DFT results

Q: What does DFT-r2SCAN give for CeCmO4 (space group P4/mmm) (temperature: 300)?
A: The Γ_4ph/Γ_total of heat-carrying phonons at 300 K (r2SCAN, BTE) is 3.0 % and the κ-weighted median phonon MFP (r2SCAN, BTE, 300 K) is 11.7 nm.

Q: What does DFT-r2SCAN give for the (100) surface of L10 PtHg?
A: The surface energy σ is 0.86 J m-2.

Q: What does r2SCAN, for the best-conducting or the mean polarisation give for Na4Li2GeSbS2 (space group I4/mmm)?
A: The energy ħω_pl of the lowest plasma resonance (highest-conductivity or mean polarisation) is 3.04 eV.

Q: What does HSE06, on the structure from r2SCANh give for CsRbLuGaO4 (space group I-4)?
A: The HSE06 electronic dielectric constant is 2.96.

Q: What does DFT-r2SCAN give for the (211) surface of PbLa2S4 (space group I-42d)?
A: The surface energy σ is 0.62 J m-2.

Task: estimate the DFT-r2SCAN result for the (121) surface of orthorhombic BaNi2P4 (no spin).
Answer: E_vac − E_F 3.87 eV

Q: What does DFT-r2SCAN give for the (121) surface of ZrW2N4 (space group Pnnm)?
A: The surface energy σ is 2.27 J m-2.

Task: estimate the DFT-r2SCAN result for the (111) surface of La3Ge6N11 (space group P4bm) (remark: may be polar).
Answer: surface energy σ 1.50 J m-2

Q: What does r2SCAN+D4, with independent particles give for W2MoB3 (space group Cmcm)?
A: The imaginary part of the film's refractive index at 248 nm is 2.25 and the film RI at 248 nm is 3.03.

Q: What does DFT-r2SCAN give for Cd2TeO5 (space group Cmcm)?
A: The incompressibility is 131 GPa.

Q: What does DFT-r2SCAN give for CaBeSiO4 (space group Cc)?
A: The volume per atom is 11.0 Å³/atom.

Q: What does DFT-r2SCAN give for CuPS (space group Pnma)?
A: The incompressibility is 88 GPa.